Task: estimate the DD-PBE0 on HSE06 geometries result for Si-site Au in alpha-quartz silicon dioxide [P3221] (charge 0, spin 1/2, about C1 symmetry, nucleus: Si with 4 O at 1.60 to 1.65 Å, 4.81 Å from the atom with the most spin) (remark: the isotropic part lacks core polarization).
Answer: ²⁹Si isotropic hf coupling (A_xx + A_yy + A_zz)/3 18.3 MHz and axial component b of the ²⁹Si hyperfine tensor (A∥ = a + 2b) -0.33 MHz

Task: estimate the PBEsol on HSE06 geometries result for Ru at an interstitial site in elemental silicon (charge -1, spin 1/2, about D2d symmetry, nucleus: Si with 4 Si at 2.35 to 2.36 Å, 5.94 Å from the atom with the most spin, mean of 4 alike) (remark: the isotropic part lacks core polarization).
Answer: ²⁹Si isotropic hf coupling (A_xx + A_yy + A_zz)/3 1.48 MHz and axial component b of the ²⁹Si hyperfine tensor (A∥ = a + 2b) -0.13 MHz

Task: estimate the HSE06 hybrid DFT result for Si-site Co in 4H-carborundum (4H polytype, charge 0, spin 1/2, on the hexagonal site of Si, about Cs symmetry, nucleus: Si with 4 C at 1.88 to 1.89 Å, 3.12 Å from the atom with the most spin, mean of 3 alike) (remark: may be spin-contaminated; the isotropic part lacks core polarization).
Answer: ²⁹Si isotropic hf coupling (A_xx + A_yy + A_zz)/3 -24.2 MHz and axial component b of the ²⁹Si hyperfine tensor (A∥ = a + 2b) -1.67 MHz

Q: What does DD-PBE0 on HSE06 geometries give for the vacancy-vacancy pair (v_N–v_Si) in beta-trisilicon tetranitride [P63/m] (charge 0, spin 1/2, on the N site with 3 Si at a mean 1.73 Å, about Cs symmetry, nucleus: Si with 4 N at 1.71 to 1.75 Å, 1.71 Å from the atom with the most spin, mean of 2 alike) (remark: the isotropic part lacks core polarization)?
A: The ²⁹Si isotropic hf coupling (A_xx + A_yy + A_zz)/3 is 29.1 MHz and the axial component b of the ²⁹Si hyperfine tensor (A∥ = a + 2b) is -1.57 MHz.

Q: What does r²SCAN on HSE06 geometries give for N on O's site in Si2N2O [Cmc21] (charge 0, spin 1/2, about Cs symmetry, nucleus: Si with 1 O at 1.62 Å and 3 N at 1.72 to 1.73 Å, 3.14 Å from the atom with the most spin, mean of 2 alike) (remark: the isotropic part lacks core polarization)?
A: The ²⁹Si isotropic hf coupling (A_xx + A_yy + A_zz)/3 is 1.75 MHz and the axial component b of the ²⁹Si hyperfine tensor (A∥ = a + 2b) is -0.40 MHz.

Q: What does PBEsol on HSE06 geometries give for a vacancy of O next to a vacancy of O in HfSiO4 [I41/amd] (charge +1, spin 1/2, about C2v symmetry, nucleus: Si with 2 O at 1.66 Å, with the most spin) (remark: the isotropic part lacks core polarization)?
A: The ²⁹Si isotropic hf coupling (A_xx + A_yy + A_zz)/3 is 35.9 MHz and the axial component b of the ²⁹Si hyperfine tensor (A∥ = a + 2b) is -34.5 MHz.

Task: estimate the PBEsol on HSE06 geometries result for C at an interstitial site in zinc-blende GeSi [F-43m] (an ordered alloy, charge +1, spin 1/2, about C2v symmetry, nucleus: Si with 4 Ge at 2.33 to 2.41 Å, 3.49 Å from the atom with the most spin, mean of 2 alike) (remark: sensitive to the k-mesh; rough, as it's sensitive to the k-mesh; the isotropic part lacks core polarization).
Answer: ²⁹Si isotropic hf coupling (A_xx + A_yy + A_zz)/3 -22.8 MHz and axial component b of the ²⁹Si hyperfine tensor (A∥ = a + 2b) -1.34 MHz